Calculated properties

| formula | symmetry | case | functional | remark | result |
|---|---|---|---|---|---|
| wurtzite BeO | P6_3mc | interstitial Cl atom | r2SCAN | the spin is unsure; a lower state may be missing | number of unpaired electrons in the +2 charge state 1; on-site magnetic moment of Cl in the +2 charge state, integrated over the PAW sphere 0.24 Bohr magnetons |
| amorphous indium gallium oxide with an atomic In:Ga ratio of 1:2 | - | O atom (neighbours Ga at 2.02 Å (which has 5 O), In at 2.07 Å (5 O), In at 2.11 Å (5 O), Ga at 2.20 Å (5 O); 2.73 Å from the defect) at an O vacancy (charge 0; the missing O was bonded to 2 In and 2 Ga; nearest metals Ga at 1.5 Å, In at 1.9 Å, In at 2.3 Å, Ga at 2.5 Å and Ga at 3.4 Å) | LAK on r²SCAN geometries | such values missed their lab check; a learned potential made the glass | oxygen-17 quadrupolar coupling C_Q 2.51 MHz; electric-field-gradient (EFG) asymmetry η 0.50 |